DFT-LDA predicts that Ta9V3Nb2 (space group #1) (remark: doubtful: it includes the strain energy of another functional's geometry) has a ΔH_mix relative to Ta6Nb (R-3) and V6Nb (R-3) of 30.25 meV atom⁻¹. mTASK predicts that the (001) surface of BaIn (space group Cmcm) (11.0 Å film) has a WF of 1.63 eV. GGA-PBEsol gives Hf5C3Sn2 (space group #12) a DOS within ~0.4 eV of EF of 0.270 states/eV per atom. r2SCAN+D3(BJ) gives the (010) surface of PdCu5Zn6 (space group Cmmm) (11.4 Å film) a theoretical electronic band gap of 0.00 eV.